| crystal | space group | theory | result |
|---|---|---|---|
| Ti2NbFe3 | P4/mmm, #123 | r2SCAN meta-GGA | quadrupole coupling size (Nb) 4.34 MHz; highest NQR line (Nb) 0.724 MHz |
| Ca3Cu2O4Br2 | I4/mmm, #139 | r²SCAN+rVV10 | bulk modulus 58 GPa |
| Sc3Al5 | Pnma, #62 | r2SCAN meta-GGA | formation energy -0.47 eV per atom |
| TiTa8Nb2 | C2/m | r2SCAN meta-GGA | states at the Fermi level per eV per atom of its element (Ti 3d) 1.51; states at the Fermi level per eV per atom of its element (Ta 5d) 1.11; states at the Fermi level per eV per atom of its element (Nb 4d) 1.08 |